- Al6NbTi (P4/mmm): GGA-PBEsol DOS within ~0.4 eV of E_F 0.326 states/eV per atom
- Pt3Se4Te2 (P3m1), Bi substituting for Te (site 1 of 2), 1 in 8: PBE+D3(BJ) DOS within ~0.4 eV of E_F 0.309 states/eV per atom